r2SCAN+U gives KNiCoF6 (P2/m, #10) a calculated E_gap of 1.70 eV.
r2SCAN+U gives scacchite (manganese dichloride) a formation energy from the elements of -1.64 eV/atom. Measurements on it find a formation enthalpy of -481.3 kJ/mol (scacchite, 298.15 K).
DFT-PBE predicts that ZrBr (Pnma) has a magnetic moment per atom of 0.00 μB/atom.
DFT-r2SCAN gives cubic sodium tetraselenophosphate a calculated density of 3.54 g/cm^3, a decomposition energy ΔEd (compound minus competing phases) of -21 meV atom⁻¹ and a crystal binding energy relative to isolated atoms of 3.00 eV/atom.